First-principles data

1. NaLi2F3 in P2/m, #10, +0.5% equibiaxial strain in (010): PBE calculated E_g (direct) 7.595 eV
2. CdGeTi2O6 in R3, #146, cell parameters taken from MgGeTi2O6: r2SCANh calculated E_g (direct) 2.573 eV